DFT results

* Au, (111) slab, about 12 Å thick, with nickel in place of the outermost gold: DFT (PBE) DOS within ~0.2 eV of E_F 1.448 states/eV per atom, spin polarization near the Fermi level -76.35 %, highest spin moment of any atom 0.723 μ_B
* SnPtTe4 in C2/m: r2SCAN meta-GGA DOS within ~0.2 eV of E_F 0.380 states/eV per atom
* Nb2WMo2 in C2/m: DFT-LDA DOS within ~0.2 eV of E_F 0.521 states/eV per atom
* monoclinic Ni2GeSi (100) surface in P21, #4, 13.7 Å thick film: DFT (PBE) DOS within ~0.2 eV of E_F 0.403 states/eV per atom
* W6Cr7 in R-3m, (10-11) surface, 4.1 Å film: DFT (PBE) (remark: doubtful) DOS within ~0.2 eV of E_F 1.382 states/eV per atom
* Mn2CoNi in P4/mmm, (110) surface, 8.1 Å film: DFT-LDA DOS within ~0.2 eV of E_F 1.229 states/eV per atom, spin polarization near the Fermi level 38.34 %, highest spin moment of any atom 3.315 μ_B
* rock-salt YBi in Fm-3m, (001) surface, 9.5 Å film: r2SCAN+rVV10 DOS within ~0.2 eV of E_F 0.084 states/eV per atom
* tetragonal TiVO4 (100) surface in P-421m, #113, 6.8 Å thick film: DFT (PBEsol) (remark: doubtful) DOS within ~0.2 eV of E_F 0.297 states/eV per atom, spin polarization near the Fermi level 70.84 %
* tetragonal WSi2 (110) surface in I4/mmm, #139, 13.6 Å thick film: DFT (PBE) DOS within ~0.2 eV of E_F 0.444 states/eV per atom
* Hf2ZrTiN4 in C2/m: r2SCAN meta-GGA DOS within ~0.2 eV of E_F 0.361 states/eV per atom
* tetragonal NbTiO4 (100) surface in I-4m2, #119, 7.8 Å thick film: r2SCAN meta-GGA (remark: doubtful) DOS within ~0.2 eV of E_F 0.156 states/eV per atom
* orthorhombic FeB4 in Pnnm, #58: DFT (PBEsol) DOS within ~0.2 eV of E_F 0.317 states/eV per atom
* rhombohedral ZnSiCS in R3m, #160, 2D sheet, 1 ML: PBE+D3(BJ) DOS within ~0.2 eV of E_F 0.274 states/eV per atom
* tetragonal Zr2N in P42/mnm, #136: WC DOS within ~0.2 eV of E_F 0.520 states/eV per atom
* tetragonal HfPtBi (110) surface in I4mm, #107, 9.7 Å thick film: DFT (PBE) (remark: doubtful) DOS within ~0.2 eV of E_F 0.367 states/eV per atom
* orthorhombic LiYAlSi2 in Imm2, #44: DFT (PBE) DOS within ~0.2 eV of E_F 0.467 states/eV per atom
* C40 TaSi2 (0001) surface, 10.9 Å thick film: r2SCAN meta-GGA DOS within ~0.2 eV of E_F 0.661 states/eV per atom
* tetragonal ZrTiN2 (110) surface in P4/mmm, #123, 4.5 Å thick film: DFT (PBE) DOS within ~0.2 eV of E_F 0.556 states/eV per atom
* HfSn2, (0001) slab, film thickness ~13 Å: WC DOS within ~0.2 eV of E_F 0.620 states/eV per atom
* orthorhombic Pt2GeSi in Pmma, #51: DFT (PBEsol) DOS within ~0.2 eV of E_F 0.183 states/eV per atom
* Co2PtNi2 in R3m: DFT (PBEsol) DOS within ~0.2 eV of E_F 1.223 states/eV per atom, spin polarization near the Fermi level -72.02 %, highest spin moment of any atom 1.775 μ_B
* rhombohedral ZrVN2 (10-10) surface in R-3m, #166, 4.5 Å thick film: DFT (PBEsol) DOS within ~0.2 eV of E_F 0.647 states/eV per atom
* theta-Al2Cu (101) surface, 3.8 Å thick film: DFT (PBEsol) DOS within ~0.2 eV of E_F 0.487 states/eV per atom
* tetragonal LiCu2P2 in I4/mmm, #139: DFT (PBE) DOS within ~0.2 eV of E_F 0.201 states/eV per atom